We ran HSE12 on AuAlS2 (P3m1) (on the lattice of AgAlS2) and found that its computed smallest direct gap is 2.738 eV.